Sn2GeSi4C3 (space group No. 8) was studied in PBEsol (remark: doubtful: the cell and its end members may not have kept one structure), where its energy of mixing ΔE_mix (reference states: Sn3Si4C3 and Ge3Si4C3, both in space group Cm) equals -13.79 meV atom⁻¹.